r2SCAN+U run on Sr₄Ni₃O₉ [P321] finished: hole effective mass in the ab plane = 20 m_0, m_h* (∥ c) = 7.1 m_0
r2SCAN+rVV10 run on C₁₃H₁₇N₇O [P1̄] finished: hole effective mass at 5° from the b axis = 12 m_0, effective mass of holes in a direction inclined at 26° to [101̄] = 32 m_0
r2SCAN run on Gd2UO6 [Immm] finished: a-axis hole mass m_h,a = 1.3 m_0, hole eff. mass (b direction) = 2.1 m_0, m_h* (∥ c) = 2.9 m_0
r2SCAN+rVV10 run on CaAl2Si2-type BaMg2As2 [P-3m1] finished: hole effective mass in the ab plane = 0.55 m_0, m_h* (∥ c) = 0.80 m_0
r2SCAN+rVV10 run on C₁₂H₂₈B₁₀Si₂ [C2/m] finished: effective mass of holes normal to the (100) plane = 2.1 m_0, hole eff. mass (b direction) = 6.3 m_0, m_h* (∥ c) = 8.7 m_0
r2SCAN+rVV10 run on RbRuBrCl₆ [P1] finished: effective mass of holes in a direction inclined at 9° to [011̄] = 0.95 m_0, effective mass of holes at 20° to the a-axis = 2.6 m_0
r2SCAN+U run on Rb2SrV3F12 [C2/m] finished: m_h* (16° from c*) = 3.4 m_0, hole eff. mass (b direction) = 9.7 m_0
r2SCAN run on RbAl2F7 [P2/m] finished: [101] hole mass = 2.5 m_0, hole eff. mass (b direction) = 14 m_0, effective mass of holes in a direction inclined at 8° to [101̄] = 25 m_0